DFT results

When the transition state for diffusion of P into the Mo(110) surface (1.8 P atoms/nm², between its most stable site on the surface and that up to 2.15 Å deep) is calculated with rev-vdW-DF2 (remark: the saddle leads to a state with a displaced host atom), the height of the phosphorus atom over the uppermost atoms of the pristine surface is -2.14 Å, the P–Mo nearest-neighbour distance is 2.16 Å and the net charge on phosphorus (Bader partitioning) is -0.80 e. We ran rev-vdW-DF2 on the transition state for diffusion of P into the Si-terminated C49-TiSi2(021) surface (axes a < c < b, 1.2 P atoms/nm², between its most stable site up to 2.37 Å deep and that 2.37 to 4.73 Å deep) (remark: the real surface would probably be partly covered by its own adatoms; the saddle leads to a state with a displaced host atom) and found that its height of the phosphorus atom over the uppermost atoms of the pristine surface is -5.70 Å, its P–Si nearest-neighbour distance is 2.12 Å, its P–Ti nearest-neighbour distance is 2.21 Å and its net charge on phosphorus (Bader partitioning) is -1.75 e.